Simulation summary

We ran RPA, on RPBE's structures on a (1 0 0)-oriented NiIrGe₂ surface [P2₁/c, monoclinic] and found that its E_ads(H) from the RPA is -0.28 eV.

When a (0001)-oriented D024 TiPd₃ surface (sites: 2) is calculated with RPA, on RPBE's structures, the E_ads(H) from the RPA is -0.60 eV, the CO adsorption energy (RPA) is -1.03 eV and the adsorption energy difference (H minus CO) in the random phase approximation is 0.43 eV.

When a (0 0 1)-oriented Pr₂IrAg surface [P2₁/m, monoclinic] (sites: 1) is calculated with RPA, on RPBE's structures, the E_ads(H) from the RPA is -0.28 eV.

We ran RPA, on RPBE's structures on a (1 0 0)-oriented RhCuGa₂ surface [P2₁, monoclinic] and found that its E_ads(H) from the RPA is -0.13 eV.

We ran RPA, on RPBE's structures on the (001) surface of Mg2Ni2Zn [I4/mmm] (sites: 2) and found that its E_ads(H) from the RPA is -0.17 eV, its CO adsorption energy (RPA) is -0.40 eV and its adsorption energy difference (H minus CO) in the random phase approximation is 0.24 eV.

When the (111) surface of PtZn3 [Pm-3m] (sites: 1) is calculated with RPA, on RPBE's structures, the E_ads(H) from the RPA is -0.18 eV.

When the (0001) surface of Ni3Ga2GeSi3 [P3m1] (sites: 2) is calculated with RPA, on RPBE's structures, the E_ads(H) from the RPA is -0.18 eV, the CO adsorption energy (RPA) is -0.20 eV and the adsorption energy difference (H minus CO) in the random phase approximation is 0.01 eV.

We ran RPA, on RPBE's structures on a (101̄0)-oriented MnCoAs₂ surface [P3̄m1, trigonal] (sites: 1) and found that its E_ads(H) from the RPA is -0.31 eV, its E_ads(S) from the RPA is -0.60 eV and its adsorption energy difference (H minus S) in the random phase approximation is 0.28 eV.

When a (1 0 1)-oriented Ni₃GaAlSi₄ surface [Imm2, orthorhombic] (sites: 2) is calculated with RPA, on RPBE's structures, the E_ads(H) from the RPA is -0.38 eV, the CO adsorption energy (RPA) is -0.50 eV and the adsorption energy difference (H minus CO) in the random phase approximation is 0.12 eV.

We ran RPA, on RPBE's structures on a (101̄1)-oriented Pt₄Bi₃Sb₅ surface [R3, rhombohedral] (sites: 1) and found that its E_ads(H) from the RPA is 0.01 eV.

We ran RPA, on RPBE's structures on the (001) surface of Ru3Al2Ge2 [I4/mmm] (sites: 2) and found that its E_ads(H) from the RPA is -0.30 eV.

When the (001) surface of SrPd2Ge2 [I4/mmm] (sites: 2) is calculated with RPA, on RPBE's structures, the E_ads(H) from the RPA is -0.21 eV, the CO adsorption energy (RPA) is -0.61 eV and the adsorption energy difference (H minus CO) in the random phase approximation is 0.40 eV.

When a (101̄4)-oriented ScHfN₂ surface [R3̄m, rhombohedral] (sites: 1) is calculated with RPA, on RPBE's structures, the E_ads(H) from the RPA is -0.18 eV.

We ran RPA, on RPBE's structures on a (0 0 1)-oriented ZrSiSb surface [P4/nmm, tetragonal] (sites: 1) and found that its E_ads(H) from the RPA is -0.07 eV.

We ran RPA, on RPBE's structures on a (0001)-oriented Hf₃C₂Sb₂ surface [R3̄m, rhombohedral] (sites: 1) and found that its E_ads(H) from the RPA is 0.91 eV, its OH adsorption energy (RPA) is 1.55 eV and its adsorption energy difference (H minus OH) in the random phase approximation is -0.64 eV.

When a (0 0 1)-oriented Pd₄Sn surface [I4/m, tetragonal] (sites: 1) is calculated with RPA, on RPBE's structures, the E_ads(H) from the RPA is -0.37 eV, the E_ads(S) from the RPA is -1.84 eV and the adsorption energy difference (H minus S) in the random phase approximation is 1.47 eV.